Computed values

| Crystal | Space group | Case | Theory | Remark | Ionization potential [eV] |
|---|---|---|---|---|---|
| Te3TiZr (010) surface | P21/m, monoclinic | thickness t = 7.6 Å | HSE06 | doubtful: this k-mesh is coarse for a metal | 4.8 |